First-principles data

[r²SCAN+rVV10] antipolar Pbca-ZrO2 with 1.56% O-site vacancies that are not charge-compensated, no applied stress or strain, modeled with a Zr32O63 cell: mean Bader charge of Zr = 2.65 e, mean Bader charge of O = -1.35 e
[r²SCAN+rVV10] nitrogen-substituted ZrO2 in the antipolar orthorhombic Pbca structure (3.12% of anion sites substituted, compensating vacancies on 1.56% of oxygen sites), no applied stress or strain, modeled with a Zr32O61N2 cell: mean Bader charge of Zr = 2.67 e, mean Bader charge of O = -1.35 e, mean Bader charge of N = -1.68 e
[r²SCAN+rVV10] polar orthorhombic (Pca21) ZrO2, epitaxially strained to the (001) plane of the polar phase at 0% biaxial strain, in its own lowest-energy orientation: mean Bader charge of Zr = 2.69 e, mean Bader charge of O = -1.35 e
[r²SCAN+rVV10] monoclinic (P21/c) ZrO2 with uncompensated vacancies on 3.12% of the O sites, clamped to the polar phase's (111) plane at +2% biaxial strain, in its own lowest orientation, Zr32O62 cell: mean Bader charge of Zr = 2.60 e, mean Bader charge of O = -1.34 e
[r²SCAN+rVV10] non-polar orthorhombic (Pbcn) HfO2 with Zr on 50% of the cation sites, with the dopants filling adjacent cation planes in turn, normal to the polar phase's a axis, no applied stress or strain, modeled with a Hf16Zr16O64 cell: mean Bader charge of Zr = 2.70 e, mean Bader charge of Hf = 2.74 e, mean Bader charge of O = -1.36 e
[r²SCAN+rVV10] non-polar Pbcn phase of HfO2 with 50% of the cations replaced by Zr, stress-free, Hf16Zr16O64 SQS supercell, one configuration: mean Bader charge of Zr = 2.71 e, mean Bader charge of Hf = 2.74 e, mean Bader charge of O = -1.36 e
[r²SCAN+rVV10] antipolar orthorhombic (Pbca) HfO2 with Zr on 75% of the cation sites, stress-free, one quasi-random Zr24Hf8O64 cell: mean Bader charge of Zr = 2.69 e, mean Bader charge of Hf = 2.73 e, mean Bader charge of O = -1.35 e
[r²SCAN+rVV10] Pca2₁ ZrO2 with an uncompensated oxygen-vacancy concentration of 3.12% of the O sublattice, no applied stress or strain, modeled with a Zr32O62 cell: mean Bader charge of Zr = 2.61 e, mean Bader charge of O = -1.35 e
[r²SCAN+rVV10] monoclinic (P21/c) ZrO2 with S on 6.25% of the anion sites, stress-free, Zr32O60S4 cell: mean Bader charge of Zr = 2.65 e, mean Bader charge of O = -1.34 e, mean Bader charge of S = -1.14 e
[r²SCAN+rVV10] N-doped tetragonal (P42/nmc) ZrO2 with N on 3.12% of anion sites and charge-compensating O vacancies on 1.56% of O sites, sharing the in-plane lattice of the polar phase's (001) film at +2% biaxial strain, in the orientation where its own energy is lowest, Zr32O61N2 computational cell (remark: the tetragonal cell is distorted, and is tetragonal only on average): mean Bader charge of Zr = 2.67 e, mean Bader charge of O = -1.34 e, mean Bader charge of N = -1.71 e
[r²SCAN+rVV10] Pca2₁ HfO2 with Zr on 75% of cation sites, the dopants filling neighbouring cation planes one after another along a, no applied stress or strain, modeled with a Zr24Hf8O64 cell: mean Bader charge of Zr = 2.69 e, mean Bader charge of Hf = 2.73 e, mean Bader charge of O = -1.35 e
[r²SCAN+rVV10] polar orthorhombic HfO2 doped with 25% Zr (cation-site basis), dopant-ordered by filling adjacent cation planes perpendicular to the Pca2_1 c axis in turn, no applied stress or strain, modeled with a Hf24Zr8O64 cell: mean Bader charge of Zr = 2.69 e, mean Bader charge of Hf = 2.73 e, mean Bader charge of O = -1.36 e
[DFT (r2SCAN)] ZrB2 (zirconium diboride) in P6/mmm: mean Bader charge of Zr = 1.62 e, mean Bader charge of B = -0.81 e